Calculated properties

HISS predicts that an interstitial N2 molecule in a-InGaZnO of composition In:Ga:Zn = 1:4:1 (E_F = E_CBM, with respect to N2(g), site bordering a void, geometry at charge 0: N2 molecule, both N atoms without metal bonds) (remark: a learned potential made the glass; not checked against measurements; without dispersion; one site in one model) has a formation energy at charge 0 of 1.93 eV. HSE06 (relaxed in HSE06) gives one H2O molecule incorporated in a-Ga2O3 (intact or as two OH groups) (at a site beside a void where it rests at charge 0 as two hydroxyls, with O bonded to Ga at 1.89 Å, Ga at 1.92 Å, and O bonded to Ga at 1.93 Å, Ga at 2.14 Å, Fermi level at the conduction band minimum, against water vapour) (remark: a learned potential made the glass; not checked against measurements, and a related check on crystals missed; without dispersion; one site in one model) a formation energy at charge 0 of -1.44 eV. rev-vdW-DF2 gives the NHN adsorbate on Ni(111) (remark: this method missed its lab check) an E_f (vs. NH3(g), H2(g)) of 1.71 eV. rev-vdW-DF2 predicts that AlH adsorbed on the Al/Rh termination of RhAl(110) (remark: this method missed its lab check) has a formation energy with respect to solid Al and gas-phase H2 of -1.05 eV.